Relaxed structures from a DFT study of Si3H8 adsorbed on Ni/Si-terminated NiSi(111) precovered with 1.9 Me-amd per nm²

They can include metastable forms and reference structures, such as a clean host or a free molecule. Learned potentials proposed many of the starting structures, and made any amorphous part.

A slab (C12H35N6Ni56Si67), relaxed in rev-vdW-DF2 with the first 68 atoms held:
176
Lattice="12.7812 0 0 -2.3901 12.0786 0 0 0 30" pbc="T T F"
Si 12.391 1.375 6
Si 5.402 4.395 6
Si 11.196 7.415 6
Si 4.207 10.434 6
Ni 7.761 0.351 6.214
Ni 0.773 3.371 6.214
Ni 6.566 6.391 6.214
Ni -0.422 9.41 6.214
Si 2.795 2.331 6.349
Si 8.588 5.351 6.349
Si 1.6 8.37 6.349
Si 7.393 11.39 6.349
Si 8.068 2.721 6.425
Si 1.08 5.741 6.425
Si 6.873 8.76 6.425
Si -0.115 11.78 6.425
Ni 10.09 1.681 6.56
Ni 3.102 4.701 6.56
Ni 8.895 7.72 6.56
Ni 1.907 10.74 6.56
Si 5.46 0.657 6.774
Si 11.253 3.677 6.774
Si 4.265 6.697 6.774
Si 10.058 9.716 6.774
Ni 4.741 2.824 7.511
Ni 10.534 5.844 7.511
Ni 3.546 8.863 7.511
Ni 9.339 11.883 7.511
Ni 1.213 1.257 7.78
Ni 7.006 4.277 7.78
Ni 0.018 7.296 7.78
Ni 5.811 10.316 7.78
Si 7.483 0.404 8.517
Si 0.494 3.424 8.517
Si 6.288 6.444 8.517
Si -0.7 9.463 8.517
Ni 8.646 2.4 8.731
Ni 1.658 5.42 8.731
Ni 7.451 8.439 8.731
Ni 0.463 11.459 8.731
Si 10.668 1.36 8.866
Si 3.16 1.75 8.942
Si 3.68 4.38 8.866
Si 8.953 4.77 8.942
Si 9.473 7.399 8.866
Si 1.965 7.789 8.942
Si 2.485 10.419 8.866
Si 7.758 10.809 8.942
Ni 5.182 0.71 9.077
Ni 10.975 3.73 9.077
Ni 3.987 6.749 9.077
Ni 9.78 9.769 9.077
Si 6.345 2.706 9.291
Si -0.643 5.725 9.291
Si 5.15 8.745 9.291
Si -1.838 11.765 9.291
Ni -0.166 1.853 10.028
Ni 5.627 4.873 10.028
Ni -1.362 7.892 10.028
Ni 4.432 10.912 10.028
Ni 9.087 0.286 10.296
Ni 2.099 3.306 10.296
Ni 7.892 6.325 10.296
Ni 0.904 9.345 10.296
Si 8.368 2.453 11.033
Si 1.38 5.472 11.033
Si 7.173 8.492 11.033
Si 0.185 11.512 11.033
Ni 3.738 1.447 11.242
Ni 9.53 4.466 11.249
Ni 8.335 10.476 11.216
Ni 2.534 7.493 11.289
Si 5.75 0.374 11.403
Si 11.512 3.387 11.407
Si 4.53 6.406 11.417
Si 10.372 9.426 11.431
Si 2.876 9.827 11.426
Si 11.015 0.773 11.466
Si 4.036 3.805 11.458
Si 9.85 6.802 11.5
Ni 6.041 2.729 11.556
Ni -0.915 5.744 11.607
Ni 4.907 8.756 11.573
Ni -2.12 11.786 11.576
Si 1.462 1.698 11.729
Si 7.263 4.718 11.742
Si 0.238 7.771 11.769
Si 6.042 10.809 11.768
Ni 0.644 3.878 12.581
Ni 6.458 6.906 12.573
Ni -0.473 9.963 12.615
Ni 7.606 0.912 12.656
Ni 8.733 8.373 12.825
Ni 1.787 11.378 12.781
Ni 9.932 2.324 12.862
Ni 2.927 5.329 12.85
Si 3.395 1.328 13.637
Ni 3.466 9.337 13.607
Si 7.955 10.421 13.59
Ni 11.48 0.414 13.682
Ni 4.467 3.419 13.704
Si 9.201 4.407 13.653
Si 2.156 7.364 13.674
Ni 10.386 6.464 13.756
Ni 1.067 1.48 13.871
Si 6.487 2.454 13.881
Ni 6.862 4.648 13.882
Ni 5.628 10.777 13.94
Si 11.895 2.68 14
Si -0.144 5.563 14.023
Si 4.871 5.725 14.023
Ni -0.111 7.799 13.962
Si 5.692 8.557 13.982
Si 10.668 8.85 14.009
Si -1.803 11.339 13.977
Si 2.234 3.573 14.213
Si 8.106 6.647 14.22
Si 1.289 9.694 14.227
Si 3.543 11.606 14.17
Si 9.298 0.544 14.264
N 11.936 3.454 15.584
N 4.952 6.549 15.584
C 0.165 4.541 15.719
C 5.996 7.611 15.697
N 1.532 3.986 15.768
N 7.354 7.046 15.754
N 3.032 11.836 15.947
N 1.215 10.31 15.971
H 7.267 0.696 16.241
H 10.265 2.429 16.302
H 3.214 5.631 16.296
H -0.156 8.764 16.29
H 10.122 4.196 16.438
C 10.833 3.348 16.52
C 3.856 6.492 16.538
H 3.212 7.396 16.497
C 1.962 11.28 16.54
H 8.862 10.23 16.579
H 4.771 9.072 16.74
C 6.299 0.615 16.759
H 2.863 2.762 16.827
H -1.079 5.945 16.815
H 6.521 9.348 16.843
C 0.171 9.686 16.796
H 5.886 1.631 16.874
C -0.097 5.46 16.909
H 8.74 5.955 16.884
H 0.668 6.251 16.916
C 5.743 8.571 16.857
H -0.717 10.336 16.892
H 11.858 0.479 17.034
C 1.889 3.253 16.98
C 7.754 6.427 17.011
H 1.143 2.468 17.217
H 7.035 5.645 17.326
H 11.187 3.287 17.562
H 4.222 6.373 17.571
Si 8.86 11.319 17.602
H 6.49 0.172 17.747
H 7.842 7.168 17.822
H 5.763 8.071 17.84
H 0.547 9.418 17.795
H 1.984 3.925 17.851
H -0.06 4.932 17.876
C 1.566 11.761 17.913
H 7.453 11.598 18.027
H 0.475 11.769 18.016
H 4.322 0.696 18.099
H 10.779 7.841 18.079
H 1.967 11.105 18.705
Si 10.454 8.294 19.465
Si 10.114 10.617 19.476
H -1.321 11.279 19.457
H 9.221 7.583 19.916
H -1.201 7.896 20.367
H 9.461 11.022 20.762

A slab (C12H35N6Ni56Si67), relaxed in rev-vdW-DF2 with the first 68 atoms held:
176
Lattice="12.7812 0 0 -2.3901 12.0786 0 0 0 32.5" pbc="T T F"
Si 12.391 1.375 6
Si 5.402 4.395 6
Si 11.195 7.415 6
Si 4.207 10.434 6
Ni 7.761 0.351 6.214
Ni 0.773 3.371 6.214
Ni 6.566 6.391 6.214
Ni -0.422 9.41 6.214
Si 2.795 2.331 6.349
Si 8.588 5.351 6.349
Si 1.6 8.37 6.349
Si 7.393 11.39 6.349
Si 8.068 2.721 6.425
Si 1.08 5.741 6.425
Si 6.873 8.76 6.425
Si -0.115 11.78 6.425
Ni 10.09 1.681 6.56
Ni 3.102 4.701 6.56
Ni 8.895 7.721 6.56
Ni 1.907 10.74 6.56
Si 5.46 0.657 6.774
Si 11.253 3.677 6.774
Si 4.265 6.697 6.774
Si 10.058 9.716 6.774
Ni 4.741 2.824 7.511
Ni 10.534 5.844 7.511
Ni 3.546 8.863 7.511
Ni 9.339 11.883 7.511
Ni 1.213 1.257 7.78
Ni 7.007 4.277 7.78
Ni 0.018 7.296 7.78
Ni 5.811 10.316 7.78
Si 7.483 0.404 8.517
Si 0.494 3.424 8.517
Si 6.288 6.443 8.517
Si -0.701 9.463 8.517
Ni 8.646 2.4 8.731
Ni 1.658 5.42 8.731
Ni 7.451 8.439 8.731
Ni 0.463 11.459 8.731
Si 10.668 1.36 8.866
Si 3.16 1.75 8.942
Si 3.68 4.379 8.866
Si 8.953 4.77 8.942
Si 9.473 7.399 8.866
Si 1.965 7.789 8.942
Si 2.485 10.419 8.866
Si 7.758 10.809 8.942
Ni 5.182 0.71 9.077
Ni 10.975 3.73 9.077
Ni 3.987 6.749 9.077
Ni 9.78 9.769 9.077
Si 6.345 2.706 9.291
Si -0.643 5.725 9.291
Si 5.15 8.745 9.291
Si -1.838 11.765 9.291
Ni -0.167 1.853 10.028
Ni 5.627 4.873 10.028
Ni -1.362 7.892 10.028
Ni 4.432 10.912 10.028
Ni 9.087 0.286 10.296
Ni 2.099 3.305 10.296
Ni 7.892 6.325 10.296
Ni 0.903 9.345 10.296
Si 8.368 2.453 11.033
Si 1.38 5.472 11.033
Si 7.173 8.492 11.033
Si 0.185 11.512 11.033
Ni 3.734 1.417 11.227
Ni 9.55 4.465 11.24
Ni 2.506 7.496 11.286
Ni 8.318 10.501 11.273
Si 5.774 0.386 11.404
Si 11.569 3.398 11.399
Si 4.507 6.401 11.407
Si 10.335 9.434 11.415
Si 2.835 9.865 11.438
Si 11.047 0.767 11.453
Si 4.014 3.8 11.509
Si 9.841 6.831 11.456
Ni 4.816 8.762 11.505
Ni 6.064 2.742 11.607
Ni -0.932 5.764 11.593
Ni -2.106 11.788 11.567
Si 7.269 4.706 11.695
Si 1.439 1.738 11.775
Si 0.22 7.776 11.783
Si 6.024 10.767 11.875
Ni 0.717 3.931 12.545
Ni 7.71 0.877 12.61
Ni 6.418 6.918 12.601
Ni -0.565 9.997 12.698
Ni 9.988 2.34 12.805
Ni 8.674 8.307 12.838
Ni 1.751 11.404 12.827
Ni 2.996 5.394 12.95
Si 3.395 1.379 13.62
Si 9.15 4.323 13.612
Si 8.126 10.458 13.642
Ni 11.627 0.437 13.693
Ni 4.493 3.456 13.734
Ni 10.207 6.405 13.699
Si 2.153 7.416 13.688
Si 5.417 8.634 13.708
Ni 3.303 9.483 13.657
Ni 6.842 4.438 13.82
Si 10.608 8.736 13.904
Si 3.709 11.851 13.946
Ni 1.079 1.685 13.961
Si 6.341 2.242 14.028
Si 11.921 2.843 14.006
Si -0.59 5.342 13.961
Ni -0.197 7.62 13.963
Si 5.008 5.747 14.065
Si -1.494 11.517 14.118
Si 9.411 0.702 14.231
Si 7.941 6.47 14.207
Si 1.07 9.649 14.225
Ni 5.796 10.838 14.195
Si 2.29 3.574 14.281
H 9.704 3.04 15.865
N 5.141 6.237 15.88
N 9.201 1.021 16.015
H 3.112 5.723 15.951
N 7.455 6.775 15.972
N 0.824 10.085 16.003
N -1.319 11.076 15.969
H 12.053 0.045 16.109
H 9.48 7.263 16.166
H 2.864 9.734 16.186
N 5.916 10.987 16.19
H 5.057 9.099 16.364
C 9.581 2.28 16.648
C 3.904 6.027 16.646
C 6.254 6.56 16.56
C -0.301 10.507 16.618
C 8.597 7.164 16.815
C 1.985 9.768 16.845
C 10.305 11.515 16.762
C 6.386 12.062 16.783
C 5.536 9.847 17.011
H 3.577 6.958 17.138
H 9.706 10.655 17.112
H 10.539 2.207 17.193
H 8.794 2.633 17.334
H 8.426 8.14 17.302
H 1.893 8.783 17.338
H 4.016 5.233 17.401
H 6.417 9.372 17.479
H 0.221 0.054 17.62
H 8.832 6.404 17.577
H 2.15 10.547 17.604
H 4.824 10.119 17.811
C 6.146 6.63 18.063
C -0.417 10.306 18.109
C 8.875 0.11 18.282
H 5.257 7.191 18.376
H -1.44 10.013 18.379
H 6.041 5.608 18.467
H 7.019 7.088 18.53
H 0.262 9.525 18.461
H 9.753 0.699 18.575
H 7.985 0.623 18.683
H -0.189 11.237 18.654
H 6.548 11.208 18.765
H 2.953 12.061 19.593
H 2.867 9.771 20.383
Si 2.92 11.202 20.815
H -0.177 11.466 21.46
H 4.188 11.41 21.576
Si 1.1 11.701 22.205
H 3.538 1.068 22.583
H 1.112 8.937 23.784
Si 1.126 10.384 24.146
H 2.361 10.663 24.939
H -0.066 10.671 24.999

A slab (C12H35N6Ni56Si67), relaxed in rev-vdW-DF2 with the first 68 atoms held:
176
Lattice="12.7812 0 0 -2.3901 12.0786 0 0 0 32.5" pbc="T T F"
Si 12.391 1.375 6
Si 5.402 4.395 6
Si 11.195 7.415 6
Si 4.207 10.434 6
Ni 7.761 0.351 6.214
Ni 0.773 3.371 6.214
Ni 6.566 6.391 6.214
Ni -0.422 9.41 6.214
Si 2.795 2.331 6.349
Si 8.588 5.351 6.349
Si 1.6 8.37 6.349
Si 7.393 11.39 6.349
Si 8.068 2.721 6.425
Si 1.08 5.741 6.425
Si 6.873 8.76 6.425
Si -0.115 11.78 6.425
Ni 10.09 1.681 6.56
Ni 3.102 4.701 6.56
Ni 8.895 7.721 6.56
Ni 1.907 10.74 6.56
Si 5.46 0.657 6.774
Si 11.253 3.677 6.774
Si 4.265 6.697 6.774
Si 10.058 9.716 6.774
Ni 4.741 2.824 7.511
Ni 10.534 5.844 7.511
Ni 3.546 8.863 7.511
Ni 9.339 11.883 7.511
Ni 1.213 1.257 7.78
Ni 7.007 4.277 7.78
Ni 0.018 7.296 7.78
Ni 5.811 10.316 7.78
Si 7.483 0.404 8.517
Si 0.494 3.424 8.517
Si 6.288 6.443 8.517
Si -0.701 9.463 8.517
Ni 8.646 2.4 8.731
Ni 1.658 5.42 8.731
Ni 7.451 8.439 8.731
Ni 0.463 11.459 8.731
Si 10.668 1.36 8.866
Si 3.16 1.75 8.942
Si 3.68 4.379 8.866
Si 8.953 4.77 8.942
Si 9.473 7.399 8.866
Si 1.965 7.789 8.942
Si 2.485 10.419 8.866
Si 7.758 10.809 8.942
Ni 5.182 0.71 9.077
Ni 10.975 3.73 9.077
Ni 3.987 6.749 9.077
Ni 9.78 9.769 9.077
Si 6.345 2.706 9.291
Si -0.643 5.725 9.291
Si 5.15 8.745 9.291
Si -1.838 11.765 9.291
Ni -0.167 1.853 10.028
Ni 5.627 4.873 10.028
Ni -1.362 7.892 10.028
Ni 4.432 10.912 10.028
Ni 9.087 0.286 10.296
Ni 2.099 3.305 10.296
Ni 7.892 6.325 10.296
Ni 0.903 9.345 10.296
Si 8.368 2.453 11.033
Si 1.38 5.472 11.033
Si 7.173 8.492 11.033
Si 0.185 11.512 11.033
Ni 3.734 1.417 11.226
Ni 9.55 4.464 11.239
Ni 2.506 7.496 11.284
Ni 8.319 10.499 11.271
Si 5.772 0.384 11.407
Si 11.569 3.396 11.4
Si 4.507 6.402 11.405
Si 10.337 9.43 11.419
Si 2.836 9.865 11.437
Si 11.047 0.765 11.457
Si 4.014 3.8 11.511
Si 9.841 6.83 11.457
Ni 4.818 8.763 11.506
Ni 6.064 2.74 11.606
Ni -0.933 5.762 11.592
Ni -2.107 11.786 11.563
Si 7.27 4.705 11.694
Si 1.438 1.737 11.774
Si 0.216 7.776 11.782
Si 6.024 10.767 11.873
Ni 0.717 3.932 12.545
Ni 7.707 0.878 12.614
Ni 6.42 6.916 12.601
Ni -0.56 9.996 12.694
Ni 9.988 2.339 12.809
Ni 8.678 8.309 12.838
Ni 1.747 11.402 12.829
Ni 2.996 5.393 12.952
Si 3.395 1.381 13.617
Si 9.155 4.326 13.614
Si 8.122 10.457 13.638
Ni 11.63 0.435 13.699
Ni 4.494 3.455 13.734
Ni 10.21 6.411 13.702
Si 2.147 7.414 13.675
Si 5.408 8.622 13.716
Ni 3.304 9.485 13.652
Ni 6.845 4.441 13.818
Si 10.608 8.753 13.923
Ni 1.079 1.686 13.959
Si 6.343 2.244 14.029
Si 11.922 2.844 14.005
Si -0.59 5.345 13.961
Ni -0.198 7.623 13.965
Si 3.703 11.847 13.953
Si 5.005 5.749 14.063
Si -1.484 11.512 14.115
Si 9.412 0.695 14.232
Si 7.949 6.473 14.207
Si 1.071 9.64 14.226
Ni 5.791 10.834 14.189
Si 2.29 3.576 14.286
H 9.736 3.018 15.864
N 5.145 6.212 15.886
N 9.221 1.003 16.022
H 3.062 6.028 15.958
N 7.457 6.752 15.976
N 0.865 10.076 16.009
N -1.241 11.149 15.972
H 9.544 11.75 16.091
H 9.377 7.56 16.168
H 2.675 9.059 16.197
N 5.915 10.975 16.183
H 5.019 9.106 16.379
C 9.609 2.262 16.65
C 6.274 6.465 16.57
C -0.171 10.683 16.623
C 3.91 6.007 16.656
C 8.584 7.172 16.823
C 1.983 9.614 16.845
C 10.4 11.625 16.772
C 6.41 12.037 16.782
C 5.56 9.829 17.004
H 0.21 0.53 17.23
H 10.566 2.185 17.193
H 3.9 5.027 17.163
H 8.823 2.624 17.333
H 2.545 10.464 17.268
H 9.014 6.33 17.391
H 3.764 6.805 17.4
H 6.46 9.323 17.401
H 8.29 7.975 17.518
H 10.125 10.893 17.548
H 1.644 8.949 17.656
H 4.916 10.105 17.86
C 6.209 6.386 18.075
C -0.102 10.831 18.123
C 8.939 0.018 18.283
H 5.64 5.496 18.38
H 0.918 11.075 18.441
H 7.204 6.32 18.522
H 5.699 7.26 18.511
H -0.766 11.62 18.483
H 9.571 0.849 18.61
H -0.387 9.888 18.622
H 6.988 11.16 18.659
H 7.952 0.128 18.761
H 5.702 0.208 19.58
H 2.412 1.075 20.797
H 2.421 10.412 20.828
Si 2.888 11.829 20.94
Si 3.543 1.086 21.779
H 4.014 2.498 21.925
H 4.07 11.864 21.852
H -0.104 10.943 23.659
Si 2.79 0.258 23.839
H 1.688 1.096 24.391
H 3.91 0.232 24.823

A slab (C12H27N6Ni56Si64), relaxed in rev-vdW-DF2 with the first 68 atoms held:
165
Lattice="12.7812 0 0 -2.3901 12.0786 0 0 0 30" pbc="T T F"
Si 12.391 1.375 6
Si 5.402 4.395 6
Si 11.195 7.415 6
Si 4.207 10.434 6
Ni 7.761 0.351 6.214
Ni 0.773 3.371 6.214
Ni 6.566 6.391 6.214
Ni -0.422 9.41 6.214
Si 2.795 2.331 6.349
Si 8.588 5.351 6.349
Si 1.6 8.37 6.349
Si 7.393 11.39 6.349
Si 8.068 2.721 6.425
Si 1.08 5.741 6.425
Si 6.873 8.76 6.425
Si -0.115 11.78 6.425
Ni 10.09 1.681 6.56
Ni 3.102 4.701 6.56
Ni 8.895 7.721 6.56
Ni 1.907 10.74 6.56
Si 5.46 0.657 6.774
Si 11.253 3.677 6.774
Si 4.265 6.697 6.774
Si 10.058 9.716 6.774
Ni 4.741 2.824 7.511
Ni 10.534 5.844 7.511
Ni 3.546 8.863 7.511
Ni 9.339 11.883 7.511
Ni 1.213 1.257 7.78
Ni 7.007 4.277 7.78
Ni 0.018 7.296 7.78
Ni 5.811 10.316 7.78
Si 7.483 0.404 8.517
Si 0.494 3.424 8.517
Si 6.288 6.443 8.517
Si -0.701 9.463 8.517
Ni 8.646 2.4 8.731
Ni 1.658 5.42 8.731
Ni 7.451 8.439 8.731
Ni 0.463 11.459 8.731
Si 10.668 1.36 8.866
Si 3.16 1.75 8.942
Si 3.68 4.379 8.866
Si 8.953 4.77 8.942
Si 9.473 7.399 8.866
Si 1.965 7.789 8.942
Si 2.485 10.419 8.866
Si 7.758 10.809 8.942
Ni 5.182 0.71 9.077
Ni 10.975 3.73 9.077
Ni 3.987 6.749 9.077
Ni 9.78 9.769 9.077
Si 6.345 2.706 9.291
Si -0.643 5.725 9.291
Si 5.15 8.745 9.291
Si -1.838 11.765 9.291
Ni -0.167 1.853 10.028
Ni 5.627 4.873 10.028
Ni -1.362 7.892 10.028
Ni 4.432 10.912 10.028
Ni 9.087 0.286 10.296
Ni 2.099 3.305 10.296
Ni 7.892 6.325 10.296
Ni 0.903 9.345 10.296
Si 8.368 2.453 11.033
Si 1.38 5.472 11.033
Si 7.173 8.492 11.033
Si 0.185 11.512 11.033
Ni 3.728 1.424 11.224
Ni 8.317 10.504 11.24
Ni 9.52 4.48 11.292
Ni 2.513 7.487 11.261
Si 5.774 0.395 11.397
Si 11.546 3.387 11.407
Si 4.562 6.412 11.425
Si 9.836 6.849 11.38
Si 10.36 9.456 11.408
Si 2.836 9.866 11.432
Si 11.025 0.784 11.47
Si 4.022 3.801 11.504
Ni -0.94 5.745 11.528
Ni 4.846 8.772 11.541
Ni 6.052 2.748 11.581
Ni -2.13 11.795 11.556
Si 1.44 1.732 11.809
Si 7.217 4.743 11.785
Si 0.212 7.77 11.88
Si 6.022 10.781 11.867
Ni 0.737 3.918 12.518
Ni 7.705 0.924 12.624
Ni 6.514 6.948 12.594
Ni 9.956 2.366 12.844
Ni 8.753 8.387 12.774
Ni -0.596 9.966 12.781
Ni 1.749 11.439 12.831
Ni 2.953 5.398 12.865
Ni 10.352 6.407 13.54
Si 3.44 1.457 13.602
Si 2.258 7.476 13.627
Ni 3.358 9.562 13.63
Si 8.084 10.484 13.602
Ni 11.561 0.511 13.707
Ni 4.549 3.545 13.73
Si 9.144 4.378 13.662
Si -0.446 5.411 13.828
Si -1.563 11.682 13.84
Si 5.321 8.481 13.854
Si 3.709 11.924 13.921
Ni 1.106 1.794 14.034
Si 6.497 2.446 13.963
Si 11.914 2.906 13.988
Ni 6.861 4.724 13.996
Si 4.905 5.913 14.022
Si 10.527 8.644 14.138
Si 8.216 6.678 14.217
Ni -0.098 7.738 14.173
Si 1.17 9.697 14.241
Ni 5.748 10.792 14.159
Si 9.358 0.67 14.262
Si 2.34 3.668 14.315
N 9.876 8.928 15.899
H 1.465 11.944 15.93
N 9.063 0.979 16.032
H 10.15 2.761 15.976
N 8.216 7.226 15.979
N 1.05 9.903 16.044
H -1.369 10.328 16.121
N 0.035 7.836 16.172
N 5.65 10.999 16.159
H 7.214 5.438 16.383
H 11.462 6.274 16.43
C 8.863 8.288 16.506
H 3.984 9.77 16.547
H 5.543 8.965 16.597
C 10.489 10.041 16.635
H 9.835 10.93 16.647
C 9.509 2.211 16.677
C 1.399 11.162 16.699
C 8.407 0.031 16.759
C 0.635 8.832 16.781
H 8.659 2.868 16.932
C 7.374 6.412 16.872
C 5.03 9.9 16.875
H 0.312 5.911 17.028
C -0.452 6.706 16.952
H 6.375 6.854 17.03
H 2.373 11.122 17.218
H 0.622 11.467 17.419
H 10.103 2.009 17.583
H 10.742 9.754 17.668
H 7.867 6.241 17.841
C 8.406 8.807 17.849
H 8.338 9.904 17.817
H -0.768 6.994 17.968
H 5.067 9.998 17.971
H 7.423 8.416 18.118
C 8.133 0.344 18.208
H 7.733 1.364 18.296
C 0.902 8.828 18.267
H 1.699 9.533 18.527
H 1.207 7.827 18.595
H 9.113 8.544 18.654
H 5.016 11.738 18.652
H 9.057 0.306 18.807
H 0.006 9.109 18.844
